RuAl (Pm$\bar{3}$m, no. 221), Sn impurity, rich limits set by the pure elements or spontaneous vacancies, ignoring other compounds
functional: RPBE on r2SCAN geometries
remark: the same calculation in r2SCAN missed its lab check; may not be converged with the cell's size; this route is in doubt
equilibrium E$_{a}$ for Ru-vacancy-assisted diffusion from the ground-state site, Ru-rich: 4.89 eV
Al-rich equilibrium activation enthalpy of diffusion via V_Ru, with its most stable site as the zero of energy: 2.40 eV